First-principles data

* CsRbTe3 (Cmc21), (110) surface, 13.7 Å film: DFT (LDA) (remark: doubtful: it includes the strain energy of another functional's geometry) surface energy γ 0.22 J/m2